Calculated properties

Compound; Method; Grafting energy E_graft [eV per site]; Ionisation potential [eV]; Electron affinity energy [eV]
Si(111) terminated with 2/3 F and 1/3 N under +3% strain; LDA; 0.236; 5.76; 5.48